{"formula": "Sb2Se3", "case": "I substituting for Se (site 1 of 3) in a sheet, 16.7% I", "xc": "HSE06", "calculated occupied-unoccupied gap [eV]": 0.535, "total spin moment per cell [μ_B]": 1, "maximum spin magnetic moment on a single atom [μ_B]": 0.343}
{"formula": "Na2Au2PbGe", "sg": "Cm", "case": "(010) surface, 4.6 Å thick film", "xc": "PET-OMat-S (machine-learned potential)", "E_surf [J m-2]": 0.37}